- SrAl2TiO6 [I-42m]: LAK mean electron effective mass 1.44 electron masses
- Ca1 O4 Zn3 [#38]: r²SCAN mean electron effective mass 0.26 electron masses